First-principles data

We ran RPBE//rev-vdW-DF2 on the reaction Ru(EtCp)2* → Ru(cyclo[C(CHCH3)CHCHCHCH])(EtCp)* + H* on Ru(0001) precovered with 7.5 NH per nm² (in-plane cell area 1.59 nm²) (remark: it binds differently on the clean surface) and found that its change in apparent activation energy relative to the clean surface, both measured from the gas phase is 1.15 eV. When the reaction MoCp(CO)2(NO)* → MoCp(CO)2* + NO* on Mo(110) precovered with 1.7 (Cp) per nm² (in-plane cell area 1.75 nm²) is calculated with r2SCAN+rVV10//rev-vdW-DF2 (remark: the same calculation in rev-vdW-DF2 missed its lab check on clean surfaces' barriers; the barrier may be too high, as the path starts above the reactants' lowest state; the clean surface's value is doubtful), the change in apparent activation energy relative to the clean surface, both measured from the gas phase is -0.07 eV. We ran optB88-vdW//rev-vdW-DF2 on CH$_{3}$OH* → CH$_{2}$OH* + H* on Rh(111) precovered with 3.0 CH$_{2}$CHCH$_{2}$/nm² (in-plane cell area 1.01 nm²) (remark: the same calculation in rev-vdW-DF2 missed its lab check on clean surfaces' barriers; it binds differently on the clean surface) and found that its change in apparent activation energy relative to the clean surface, both measured from the gas phase is 0.17 eV.